Calculated properties

- Bi2 O1 Se2 (P4/nmm): r2SCAN+rVV10 exfoliation energy 34.2 meV/Å², depth of a free layer's highest filled level below the vacuum's 5.243 eV, net moment of a free layer 0 μB per nm², calculated excess of a free layer's least direct gap over its band gap 0.03 eV, calculated excess of a free layer's band gap over the crystal's 0.14 eV
- Ta2Ni7 (C2/m), (001) surface, no spin: r2SCAN work function 4.5 eV
- Cu1 Ni2 Y2 (Immm): PBEsol bulk modulus 104 GPa
- Ga2 Mn2 S5 (P$\bar{3}$m1): r2SCAN+U+rVV10 shear modulus 26 GPa, Young's modulus 65 GPa